DFT results

Calculations on a bilayer of PtSSe (S-Pt-Se from the bottom) on SnS2 in AbC CbA stacking (sites lettered from the bottom, anions in capitals, strained to a common lattice) with LDA (remark: not checked against measurements) yield a total energy relative to the AbC AcB stacking of 79.30 meV per unit cell, an interlayer distance between facing atomic planes of 3.528 Å and a change in electrostatic potential from the bottom vacuum to the top vacuum of 624.3 mV.

With harmonic transition-state theory on optB88-vdW//rev-vdW-DF2, we obtain for the reaction Ni(Me-amd)* → Ni* + Me-amd* on Si-terminated NiSi2(111) precovered with 5.2 CH3 per nm² (1.15 nm² cell, Me-amd: N,N'-dimethylacetamidinate) (remark: the same calculation in rev-vdW-DF2 missed its lab check on clean surfaces' barriers; the barrier may be too high, as the path starts above the reactants' lowest state; the saddle has no imaginary mode on a rigid slab) a lg(k_fwd/s⁻¹) at 200 °C of -1.9, a lg(k_fwd/s⁻¹) at 300 °C of 0.7, a lg(k_fwd/s⁻¹) at 400 °C of 2.5 and a log10 of the reverse reaction rate per site in s⁻¹ at unit coverages and 300 °C of 3.2.